First-principles data

compound; space group; case; theory; volume [A^3/atom]
Ca2Mg2Au4AlGa; C222; -; r²SCAN; 21.1
tetragonal NiRu2W; P4/mmm, no. 123; -; PBEsol; 13.1
BaGeF; R-3m; -; SevenNet-l3i5 (machine-learned potential); 25.5
HfWS2Se2; C2/m; -; rVV10; 21.9
trigonal WZrS3Te; P3m1, no. 156; -; vdW-DF2; 25.0
Sc2CdO4; R3m; -; HSE06; 13.4
MgTiRhTl; F-43m; -; PBEsol; 16.7
orthorhombic Al2Ga2PAs3; Fmm2, no. 42; -; r2SCAN+D4; 21.9
Ru2ZnAl3; Cmmm; -; HSE06; 13.5
In4P2AsSb; P3m1; -3% biaxial strain in the (0001) plane; vdW-DF2; 30.8
monoclinic Sn3ZrTe7Se; Pm, no. 6; -; rVV10; 32.6
1T-HfSe2; -; -; LDA+SOC; 23.2